Calculated properties

Formula, Space group, Case, Functional, Remark, Result
HN(CH3)2 adsorbed on Si-terminated tetragonal MoSi2(112) precovered with 2.4 N(CH3)2 per nm², -, cell cross-section 1.24 nm^2, RPBE//rev-vdW-DF2, the same calculation in rev-vdW-DF2 missed its lab check on clean surfaces, adsorbate binding energy (negative = attractive) -0.30 eV; ΔΔE_ads vs. clean surface (positive = weaker binding) 0.38 eV
"InGaZnO4 (amorphous, low density, 5.53 g/cm³)", -, "In atom (with a share of the trapped electrons; neighbours O at 2.14, 2.16 and 2.18 Å; nearest metal Zn at 2.54 Å; 2.04 Å from the defect) at an O vacancy holding one H (charge -1; as H on metal; the missing O was bonded to 2 In, 1 Ga and 1 Zn; nearest metals Zn at 1.6 Å, In at 2.0 Å, In at 2.7 Å, Ga at 3.3 Å and Zn at 3.4 Å)", r²SCAN ΔSCF, "not checked against measurements; a learned potential made the glass; metals trap two of the electrons, and in HSE06 such forms are almost never as stable as charge +1; includes a lasting rearrangement of the glass; without the cell's charged background, about 0.2 eV higher per unit of positive charge", In 3d core-level shift (CLS) from the mean In binding energy in the pristine film -0.34 eV
carbon, Fd-3m, "interstitial Li (Li_{i}) diffusion, path: the lowest for long-range travel, charge +1", PBEsol, -, migration energy barrier 1.88 eV
bare TiN(100) surface relative to an amorphous Si3N4 surface with NH2 and NH densities of 4.3 and 4.3 nm⁻², -, "initial uptake of tricarbonyl(trimethylenemethane)ruthenium after the inhibitor trichloro(propyl)silane (100 Pa; a layer with a one-molecule gap in each cell wherever it stays), p_precursor = 10 Pa", transition-state theory on optB88-vdW//r²SCAN+rVV10 (no better than guessing on published processes), "r2SCAN+rVV10 missed its lab check on sticking probabilities; first steps on ideal surfaces, not a film's selectivity; one patch of a glass that a learned potential made; the limits are for a further step that takes 1 s or no time; the slab has a lower form; this approach missed its lab check on selectivity; uptake on Si3N4 is rough; uptake on TiN(100) is rough", lower bound on log10 of the TiN(100):Si3N4 uptake-rate ratio at 150 °C 9.2; lower bound on log10 of the TiN(100):Si3N4 uptake-rate ratio at 250 °C 4.9; lower bound on log10 of the TiN(100):Si3N4 uptake-rate ratio at 350 °C 2.0; upper limit of log10 of the uptake rate on TiN(100) over that on Si3N4 at 150 °C 20.3; upper limit of log10 of the uptake rate on TiN(100) over that on Si3N4 at 250 °C 13.9; upper limit of log10 of the uptake rate on TiN(100) over that on Si3N4 at 350 °C 11.3
cobalt aluminide, Pm-3m, "carbon trapped by the aluminum vacancy, C adjacent to 4 Co and 1 Al", r2SCAN, "run without spin, though r2SCAN would give the crystal moments", Bader charge on C -1.01 e; carbon atomic volume V from Bader partitioning 9.8 Å^3
one C atom on free-standing monolayer h-BN with a single B vacancy, -, where it lands, r²SCAN+rVV10, -, d⊥ from the sheet midplane 0.22 Å; Bader charge on C 1.24 e; magnetic moment in the PAW sphere of C 0.40 μB; distance d(C–N) from the guest C to the sheet's closest N 1.42 Å; maximum displacement of the membrane atoms 0.40 Å; total spin magnetic moment 1 μ_B
monoclinic hafnium dioxide, -, "Sr substitutional on Hf, total magnetic moment 2 μB for q = +2 and 1 μB for q = +1, metastable configuration at q = +1", DD-r²SCAN, the host also self-traps holes; such values missed their lab check, Franck-Condon photoionization energy for hole release from charge +2 2.41 eV
copper, Fm-3m, substitutional Fe, r2SCAN, not checked against measurements, heat of solution of Fe from bulk iron 0.71 eV
Si(100)-2×1 with the dangling bond of every dimer atom saturated by one H, -, "etch step (*Si)2(*SiH)Si(OH) + H2O(g) + NH3(g) → (*Si)(*SiH)Si(OH)2 + *SiH + NH3(g) (H2O breaking the Si-Si back bond, with NH3 as the proton's relay), supercell cross-section 1.18 nm²", r²SCAN+rVV10, this method missed its lab check on barriers; a higher saddle may lie on the way; the saddle covers only a later part of the step; the saddle covers only part of the step, transition-state energy relative to the adsorbed products 1.33 eV
tantalum substituted for one titanium atom lying 4.2 Å beneath the aluminum-terminated (110) surface of gamma TiAl, -, hkl relative to the axes of the 4-atom unit cell, rev-vdW-DF2, -, vertical position of Ta above the clean surface's outermost atoms -4.15 Å; Ta offset from the lattice site 0.01 Å; distance from the tantalum atom to its nearest titanium neighbor 2.78 Å; distance from the tantalum atom to its nearest aluminum neighbor 2.84 Å; Bader charge on Ta -0.66 e; largest host-lattice atomic displacement u_max 0.01 Å
ionizing collision of an electron with a free NbF2 molecule producing NbF + F⁺ + 2e, -, -, PBE0-D3(BJ)//ωB97X-D3(BJ), not checked against measurements, thermodynamic threshold (T = 0 K) 23.88 eV
Rh, Fm-3m, Sb on Rh's site, PBEsol, this method missed its lab check, "hydrostatic strain-induced shift in formation energy at ΔV/V = -1.5% 153 meV; hydrostatic strain-induced shift in formation energy at ΔV/V = +1.5% -149 meV; strain-induced change in formation energy, (111) biaxial strain of -2% 292 meV; strain-induced change in formation energy, (111) biaxial strain of +2% -304 meV; strain-induced shift in formation energy, uniaxial stress along [100], ε = -1% 37 meV; strain-induced shift in formation energy, uniaxial stress along [100], ε = +1% -41 meV"
two-atom system of uncharged Be and Ni in free space, -, putative electronic ground state, scalar-relativistic r²SCAN, -, E(HOMO) at a distance of 0.35 Å -3.67 eV; E(HOMO) at a distance of 0.4 Å -3.63 eV; E(HOMO) at a distance of 0.45 Å -3.58 eV; E(HOMO) at a distance of 0.5 Å -3.52 eV; E(HOMO) at a distance of 0.6 Å -3.43 eV; E(HOMO) at a distance of 0.7 Å -3.70 eV
ditantalum boride, I4/mcm, crystal structure from r2SCAN, r²SCAN + SOC, the lattice has imaginary phonons at 295 K in one or more functionals, mean Fermi velocity vF 5.07 ×10⁵ m/s
a-In–Ga–Zn–O with cation ratio In:Ga:Zn = 1:3:6, -, "O atom (bonded to 1 Ga and 3 Zn at 1.93 to 2.05 Å), quenched, defect-free, sample ID 3", r2SCAN, such values missed their lab check; a learned potential made the glass, ¹⁷O quadrupolar coupling constant C_Q 2.57 MHz; asymmetry parameter of the nuclear quadrupole interaction 0.80
amorphous In-Ga mixed oxide with a molar In-to-Ga ratio of 2:1, -, "O atom (bonded to 1 In and 2 Ga; 3.28 Å from the defect) at an O vacancy holding two H (charge +2; as one H on metal and a hydroxyl; the missing O was bonded to 3 In and 1 Ga; nearest metals In at 2.1 Å, Ga at 2.1 Å, In at 2.4 Å, In at 2.6 Å and In at 3.3 Å)", r2SCAN, "not checked against measurements; a learned potential made the glass; without the cell's charged background, about 0.2 eV higher per unit of positive charge; with the core hole its sign may differ", "initial-state O 1s binding energy relative to the average for oxygen in the defect-free film 0.00 eV; O 1s binding energy shift without final-state effects, relative to the same atom in the absence of the defect 0.11 eV"
reaction Ir(MeCp)(chd)* → Ir(MeCp)* + chd* on Ir(211), -, "chd: 1,3-cyclohexadiene", harmonic transition-state theory on RPBE//rev-vdW-DF2, DFT didn't follow the whole path; an earlier saddle may be higher, "log10 of the forward rate constant in s⁻¹ at 200 °C 7.3; log10 of the forward rate constant in s⁻¹ at 300 °C 8.3; log10 of the forward rate constant in s⁻¹ at 400 °C 9.0; log10 of the reverse rate constant in s⁻¹ at 300 °C, per site at unit coverages -9.5; log10 of the reactive sticking probability at 300 °C 0.0"
two-atom system of uncharged C and Mg in free space, -, "lowest-energy state found, with respect to the isolated atoms", scalar-relativistic Hartree-Fock, not checked against measurements, interatomic potential at 1.3 Å 8.459 eV; interatomic potential at 1.4 Å 4.865 eV; interatomic potential at 1.5 Å 2.395 eV; interatomic potential at 1.6 Å 0.754 eV; interatomic potential at 1.8 Å -0.925 eV; interatomic potential at 2 Å -1.412 eV
cobalt monosilicide, P213, "freestanding 0.66-nm-thick (100)-oriented thin film, 12 atomic layers thick, Co/Si termination on both sides, each cut 0.87 Å above the adjacent Co/Si layer, ordered O adsorption on the top side at a coverage of 5.2 atoms/nm²", r2SCAN, "magnetic here, unlike the bulk, perhaps spuriously", relaxed interlayer distance between layers 1 and 2 from the top 0.001 Å; relaxed interlayer distance between layers 2 and 3 from the top 0.415 Å; relaxed interlayer distance between layers 3 and 4 from the top 0.490 Å
atomic I adsorbate/Ru(0001) system, -, -, rev-vdW-DF2, this method missed its lab check on binding energies, "adsorption Gibbs free energy ΔG_ads(T, p) at T = 200 °C and p = 10 Pa, harmonic approximation -2.69 eV; adsorption Gibbs free energy ΔG_ads(T, p) at T = 300 °C and p = 10 Pa, harmonic approximation -2.48 eV; adsorption Gibbs free energy ΔG_ads(T, p) at T = 400 °C and p = 10 Pa, harmonic approximation -2.27 eV"
gaseous Zr(NH2)3(NMe2), -, name: triamido(dimethylamido)zirconium, ωB97X-D3(BJ), -, zero-point energy 4.215 eV
a-In–Ga–Zn–O with cation ratio In:Ga:Zn = 3:2:1, -, "O atom (bonded to 1 In, 1 Ga and 1 Zn at 1.81 to 2.08 Å), quenched, defect-free, sample ID 1", HSE06 on r²SCAN geometries, such values missed their lab check; a learned potential made the glass, ¹⁷O quadrupolar coupling constant C_Q 4.34 MHz
fragmentation of gaseous CFBrI⁺ to CBrI⁺ and a neutral F atom, -, -, ωB97M-V//ωB97X-D3(BJ), not checked against measurements, reaction energy for dissociation at 0 K 5.01 eV
a-SiO2 slab with 4.1 surface OH per nm², -, "reaction C5H13O3Si* + H* → C5H14O3Si at a full inhibitor layer of trimethoxy(propyl)silane (bound by Si(nPr)(OMe)3 + H* → SiC5H13O2* + CH4O; 2.8 per nm²), simulation cell cross-section 1.45 nm²", transition-state theory on ωB97M-V//r²SCAN+rVV10, r2SCAN+rVV10 missed its lab check on layers' densities and losses; a higher saddle may lie on the way; one patch of a glass that a learned potential made; the slab has a lower form; with estimated vibrations, log10 of the first-order rate constant of the forward reaction in s⁻¹ at 250 °C -22.9